Simulation summary

Task: estimate the HSE06 on r²SCAN geometries result for an O atom (bonded to 3 Ga; 2.60 Å from the defect) at interstitial H (charge -1; as H on metal; nearest metals Zn at 1.6 Å, Zn at 1.7 Å, Ga at 3.2 Å, Ga at 3.2 Å and Ga at 3.5 Å) in amorphous Ga-Zn oxide (Ga:Zn = 1:1) (remark: such values missed their lab check; a learned potential made the glass; usually not the lowest form at this charge; includes a lasting rearrangement of the glass).
Answer: ¹⁷O quadrupole coupling C_Q (eQV_zz/h) 6.25 MHz

Task: estimate the HSE06 on r²SCAN geometries result for a Ga atom (bonded to 4 O; 3.72 Å from the defect) at an O vacancy holding two H (charge 0; as two H on metals; the missing O was bonded to 2 In and 1 Ga; nearest metals Ga at 1.7 Å, In at 2.2 Å, In at 2.2 Å, In at 3.6 Å and Ga at 3.7 Å) in amorphous In-Ga oxide (In:Ga = 1:1) (remark: such values missed their lab check; a learned potential made the glass; the sign means little, as η is near 1).
Answer: ⁷¹Ga quadrupole coupling constant (C_Q) -20.0 MHz

Task: estimate the optB88-vdW on rev-vdW-DF2 geometries result for an ordered monolayer of the carboxylic acid C19H38O2 (R-COOH → RCOO* + ½ H2, R = octadecyl) on bare TiN(100) (3.74 molecules per nm², 1 per cell) (remark: not checked against measurements).
Answer: ΔE_rxn per molecule (vs uncoated surface + gas, negative if favourable) -4.52 eV

Task: estimate the r²SCAN-D4/SMD//B3LYP-D4 result for Si-H bond cleavage in SiH(SiH₃)₂-H (Si cluster model) by aqueous HF (with 2 extra explicit water molecules and 1 M etchant, via an associative route) (remark: this method missed its lab check).
Answer: activation free energy at 25 °C (largest rise from the reactants or any earlier minimum) 110.8 kJ mol⁻¹ and log₁₀(k_TST/s⁻¹) per bond (25 °C, [etchant] = 1 M) -6.6

Q: What does r²SCAN give for an In atom (neighbours O at 2.01, 2.13, 2.14, 2.18 and 2.53 Å; nearest metal Ga at 3.06 Å; 3.88 Å from the defect) at an O vacancy (charge +2; the missing O was bonded to 2 In and 2 Ga; nearest metals In at 2.0 Å, Ga at 2.3 Å, Ga at 2.4 Å, In at 2.5 Å and In at 3.5 Å) in amorphous InGaO_x (In/Ga = 1/2) (remark: such values missed their lab check, which had only other elements; a learned potential made the glass)?
A: The C_Q(¹¹⁵In) is -359 MHz and the quadrupolar asymmetry parameter η_Q is 0.32.

Q: What does r²SCAN+rVV10 give for the reaction O-H* + Si2Cl6 → O-Si(SiCl3)Cl2* + HCl (first ligand exchange; SiCl3 = trichlorosilyl) on hydroxylated m-ZrO₂(-111) with 2.3 terminal OH, 2.3 bridging OH and 2.3 H₂O per nm² (simulation box cross-sectional area: 1.33 nm2) (remark: other bonds change too; the saddle covers only a later part of the step)?
A: The Δμ_⊥ per cell (TS minus unreacted surface, positive toward vacuum) is -0.11 e Å, the Hirshfeld atomic charge q of the O reaction center at the transition state is -0.34 e, the Hirshfeld atomic charge q of the H reaction center at the transition state is 0.08 e, the Hirshfeld atomic charge q of the Si reaction center at the transition state is 0.32 e and the Hirshfeld atomic charge q of the Cl reaction center at the transition state is -0.04 e.

Task: estimate the optB88-vdW//rev-vdW-DF2 result for the reaction Al(CH3CH(CH2)CH3)2(iPr-amd)* → Al(CH3CH(CH2)CH3)(iPr-amd)* + CH3CH(CH2)CH3* on Al-terminated NiAl(100) (iPr-amd: N,N'-diisopropylacetamidinate) (remark: this method puts whole depositions too far uphill).
Answer: surface reaction energy ΔE, each adsorbate in its own cell -1.31 eV

Task: estimate the r²SCAN+rVV10 result for the band of the symmetric N-C stretch of CH3 bonded to N (one mode per cell) at the reacting site before the step NMe2* + H* → HNMe2 (earlier: HNMe2 dissociates at a bond to H) on bare Ru(0001) surface (computational cell 1.0 nm² in area).
Answer: average interatomic distance in the bonds that stretch 1.463 Å and Cartesian interatomic force constant along the bond 18.4 eV/Å²

Task: estimate the DD-r²SCAN result for the W-H pair (W_Hf–Hᵢ) in monoclinic hafnia in P2₁/c (μ_tot(q = -1) = 2 μB, μ_tot(q = -2) = 1 μB, q = -1 in a metastable atomic configuration) (remark: such values missed their lab check).
Answer: E(q = -1, R_eq of q = -2) − E(q = -1, R_eq of q = -1) 1.71 eV, S (q = -1, from the q = -2 geometry) 69, effective harmonic phonon energy of the q = -1 potential energy curve in the -1/-2 configuration coordinate diagram 22 meV, E(q = -2, R_eq of q = -1) − E(q = -2, R_eq of q = -2) 1.18 eV, S (q = -2, from the q = -1 geometry) 44 and effective harmonic phonon energy of the q = -2 potential energy curve in the -1/-2 configuration coordinate diagram 22 meV

Task: estimate the rev-vdW-DF2 result for the platinum complex Pt(cyclo-C(CH₂)CHCHCHCH)(CH₃)₃ adsorbed on the (111) face of Pt (remark: this method missed its lab check; an adsorbate's ring lies on the surface, and has nearly left its metal).
Answer: formation energy referenced to solid Pt and gas-phase CH₄ and H₂ 7.42 eV

Task: estimate the r²SCAN result for one impact of a neutral 25 eV Ar atom on p(2×1)-O/Mo(110) with O at 0.5 ML in 3-fold hollow sites (normal incidence, aimed 0.1 Å from the highest atom (O), path passing 0.10 Å from O 1.1 Å above the top and 1.65 Å from Mo at the top, slab at 0 K) (remark: not checked against measurements; one trajectory, not a mean).
Answer: net energy change of the relaxed slab plus any departed species at rest, relative to the pristine slab and the free projectile 0.44 eV

Q: What does HSE06 ΔSCF give for a Ga atom (bonded to 1 H at 1.84 Å and 4 N at 1.97 to 2.04 Å; bonded to the added H; 4.2 Å into the Al0.25Ga0.75N from the interface at the Ga face (0001) of GaN) at interstitial H (charge -1; 4.8 Å into the Al0.25Ga0.75N from the interface at the Ga face (0001) of GaN) in a stack of pseudomorphic Al0.25Ga0.75N on GaN(0001) (remark: atoms' shifts narrowly missed their lab check; one small model of the interface; the alloy is an ordered stand-in; includes this model's interface dipole)?
A: The Ga 2p core-level shift relative to the mean binding energy inside defect-free GaN is -0.59 eV.

Q: What does r²SCAN with a full core hole give for an O atom (neighbours Ga at 1.86 Å (which has 4 O), Ga at 1.90 Å (4 O), Ga at 1.92 Å (4 O); 3.82 Å from the defect) at an O vacancy (charge +2; the missing O was bonded to 1 In and 2 Ga; nearest metals In at 1.9 Å, Ga at 2.0 Å, Ga at 2.6 Å, Ga at 2.7 Å and In at 3.3 Å) in amorphous In-Ga oxide (In:Ga = 1:5) (remark: such values missed their lab check; a learned potential made the glass; includes a lasting rearrangement of the glass)?
A: The O K-edge XAS onset shift vs. the same atom in the defect-free structure is 0.65 eV and the O K-edge absorption centroid shift relative to the same atom without the defect is -0.16 eV.

Task: estimate the RPBE//rev-vdW-DF2 result for the conversion of adsorbed WCl₆ and adsorbed hydrogen into adsorbed WCl₅ and adsorbed HCl on W(110) (remark: only an estimate, as no saddle converged; further bonds break past the saddle).
Answer: activation energy relative to the separately adsorbed reactants 0.42 eV

Q: What does r²SCAN give for an O atom (bonded to 3 Ga; 3.88 Å from the defect) at interstitial H (charge +1; as a hydroxyl; nearest metals Zn at 2.3 Å, Ga at 2.3 Å, Zn at 2.8 Å, Ga at 2.9 Å and Ga at 3.0 Å) in amorphous phase of In-Ga-Zn-O with 1:3:2 cation stoichiometry (remark: not checked against measurements; a learned potential made the glass; includes a lasting rearrangement of the glass; without the cell's charged background, about 0.2 eV higher per unit of positive charge; with the core hole its sign may differ)?
A: The initial-state O 1s binding energy relative to the average for oxygen in the defect-free film is -0.13 eV and the ΔE_B(O 1s, initial state) with respect to the same site in the defect-free cell is 0.05 eV.

Task: estimate the HSE result for a regular Si-Si bond with added 2 F near the interface of SiO₂ on Si₀.₇₅Ge₀.₂₅(001) strained to Si (located in Si₀.₇₅Ge₀.₂₅, interface 1 at a distance of 1.6 Å) (remark: one site in one model; shallow levels aren't counted; its depth differs with its charge).
Answer: charge state stable throughout the band gap of Si₀.₇₅Ge₀.₂₅ 0.00 e

Task: estimate the r²SCAN-D4/SMD//B3LYP-D4 result for the aqueous cleavage of the Ga-O bond of Ga(OH)F(H2O)-OGa(OH)2(H2O) (a cluster model of Ga2O3) by HF with H3O⁺ (3 further explicit waters, etchant at 1 mol/L, its parts already together, a path on which the metal first binds the new group) (remark: this method missed its lab check; includes the metal's uptake of water; the metal may hold too few waters; forms with a further bridge, which can be much lower, were left out).
Answer: Gibbs energy ΔG of the post-reactive complex relative to the reactants at infinite separation (25 °C) -64.5 kJ mol⁻¹

Q: What does HSE06-D3(BJ)//r²SCAN+rVV10 with a ωB97M-V cluster correction give for the reaction O-GeCl3* + NH3 → O-GeCl2(NH2)* + HCl (co-reactant's ligand exchange; following O-H* + GeCl4 → O-GeCl3* + HCl; the grafted Ge is bonded to one O of the surface) on α-cristobalite SiO₂(101) surface with 4.9 single silanol groups/nm² (simulation box cross-sectional area: 1.63 nm2) (remark: not checked against measurements)?
A: The reactant E_ad (negative for exothermic adsorption) is -0.81 eV, the final-state energy with the by-product desorbed, referenced to the isolated reactants is 0.20 eV, the energy change on going from infinitely separated reactants to surface-bound products, before any desorb is -0.22 eV and the gaseous product desorption energy is 0.42 eV.

Task: estimate the ωB97M-V with measured sublimation enthalpies result for the reaction Ni(dmap)2(g) + Si2H6(g) → Ni(s) + 2 SiH3OCH(CH2N(CH3)2)(CH3)(g) (dmap: 1-dimethylamino-2-propoxide) (remark: this method missed its lab check).
Answer: ΔH(298 K) of reaction -2.61 eV

Task: estimate the ωB97M-V//ωB97X-D3(BJ) result for the gas-phase ligand exchange Co(CH2CHCH2)(CO)3 + SiH2I2 → CoI(CO)3 + SiH2ICH2CHCH2 (remark: not checked against measurements; part of the path wasn't followed, so the barrier may be higher).
Answer: Δ‡H at 298 K (singlet PES, referenced to separated reactants) 94.9 kJ mol⁻¹

Q: What does PBEsol ΔSCF on r²SCAN+rVV10 geometries give for a Si atom (bonded to H and 3 Cl, and to N of the surface) of intact adsorbed SiHCl3 on clean AlN(10-10) slab (adsorbed at a surface density of 1.08 × 10¹⁴ per cm²) (remark: its lab check passed, but had no case like this; partly dissociated, with a bond stretched by over 18%; at best metastable, as a reacted form is lower)?
A: The BE(Si 2p3/2) relative to E_vac of the surface prior to adsorption (single-line experimental calibration) is 107.78 eV.

Task: estimate the rev-vdW-DF2 result for the band of the bend of OH bonded to two Zn (the lower in wavenumber of 2 such; one mode per cell) at the reacting site before the step O-SiH3* + H2O → O-SiH2(OH)* + H2 (earlier: SiH3(NiPr2) binds at O-H and loses NiPr2 as HNiPr2) on amorphous InGaZnO₄ surface model (OH coverage = 6.9 nm⁻²) (computational cell 1.2 nm² in area) (remark: such values missed their lab check in r2SCAN+rVV10; one small patch, and a learned potential made the glass).
Answer: harmonic vibrational wavenumber ν̃ 704 cm⁻¹

Q: What does HISS give for a Tc substitutional on In in c-indium(III) oxide (In sublattice position coordinated by 6 O atoms, mean separation 2.18 Å, total spin magnetization 2 μB (charge state +2), 3 μB (charge state +1), metastable state of the +2 defect) (remark: the host also self-traps holes; from an extrapolated curve; such barriers missed their lab check, and real ones can be far lower)?
A: The E_b,p (classical, CC diagram, q = +1 before capture) is 0.00 eV.

Task: estimate the B2GP-PLYP-D3(BJ)//ωB97X-D3(BJ) result for gaseous As(NEt2)2(OH) (name: bis(diethylamino)(hydroxy)arsine) (remark: not checked against measurements; the ion is at best metastable).
Answer: EA_adiab -0.59 eV and vertical detachment energy of the anion 1.26 eV

Q: What does RPBE//r²SCAN+rVV10 give for an InP(110) slab with 8.2 HCl per nm² adsorbed on its originally bare surface (periodic surface cell, 1.47 nm² in area) (remark: a rebuilt layer, which a real surface needn't reach; r2SCAN+rVV10 missed its lab check on level shifts)?
A: The change in vacuum level on surface modification, aligned to the potential in the slab interior is 0.23 eV.

Task: estimate the B3LYP-D4/C-PCM result for the third transition state in the aqueous cleavage of the Si-Ge bond of Si(GeH3)(OH)2-GeH3 (a cluster model of SiGe) by OH⁻ (no further explicit waters, etchant at 1 mol/L, associative path; at this point: H transfer).
Answer: Si(central)–Ge(leaving) bond length 4.133 Å and absolute value of the imaginary frequency 1390 cm⁻¹

Task: estimate the r²SCAN-D4/SMD//B3LYP-D4 result for aqueous Zr-O scission with H₃PO₄ as the etching species (Zr(OH)₃-OZr(OH)₃ cluster for ZrO₂) (microsolvated by 6 extra waters, 1 mol/L etchant, metal binds the entering ligand first) (remark: this method missed its lab check; includes the metal's uptake of water; the metal may hold too few waters; forms with a further bridge, which can be much lower, were left out).
Answer: Gibbs free energy of the reactant complex relative to the separated reactants at 25 °C -117.1 kJ mol⁻¹, G(TS1) − G(separated reactants) for Zr–O formation at 25 °C -73.3 kJ mol⁻¹, free energy at 25 °C of the intermediate with the bond unbroken and a new non-aqua ligand on the metal centre, relative to the isolated reactants -124.1 kJ mol⁻¹, ΔG of TS2 vs. separated reactants (Zr–O cleavage, 25 °C) -75.8 kJ mol⁻¹ and Gibbs energy ΔG of the post-reactive complex relative to the reactants at infinite separation (25 °C) -119.8 kJ mol⁻¹

Task: estimate the HSE06 on r²SCAN+rVV10 geometries result for monoclinic (P21/c) Hf₀.₅Zr₀.₅O₂ with Se on 1.56% of the anion sites (zero pressure, one Hf₁₆Zr₁₆O₆₃Se SQS) (remark: not checked against measurements).
Answer: ΔE relative to the polar Pca2_1 phase -65.7 meV per formula unit

Q: What does HSE06 (relaxed in HSE06) give for amorphous SnO₂ containing an H_i defect (remark: a learned potential made the glass; not checked against measurements; the RPA puts such levels lower in energy)?
A: The σ[ε(+1/-1)] over sites (q = -1: hydride only) is 0.28 eV.

Q: What does r²SCAN+rVV10 give for the initially clean α-MoO₃(010) surface after adsorption of 5.4 HF molecules per nm² (periodic surface cell, 1.29 nm² in area) (remark: a rebuilt layer, which a real surface needn't reach; from a provisional projection; the slab may be too thin)?
A: The initial-state average ICOHP of the back bonds to Mo left unbroken, for surface O that gains 1 added H neighbours is -5.21 eV and the final-state average ICOHP of the unbroken back bonds to Mo of surface O atoms having 1 added H neighbors is -4.96 eV.

Q: What does PBE0-D3(BJ)//ωB97X-D3(BJ) give for the gas-phase dissociative ionization e⁻ + NbHEt4 → NbEt4 + H⁺ + 2 e⁻ (remark: not checked against measurements)?
A: The reaction threshold energy from thermochemistry at 0 K is 15.87 eV.

Task: estimate the PBEsol on r²SCAN geometries result for a primary Ga recoil in gallium(III) phosphide in F-43m (one 13.1 eV recoil event along [-1 1 0.2] in a 144-atom cell at 0 K, 4-fold coordinated by P, launched 43° from the vector to a bonded neighbour, initial line of flight passing 0.5 Å from the Ga atom 3.8 Å ahead) (remark: not checked against measurements).
Answer: total formation energy of the relaxed residual defects 5.56 eV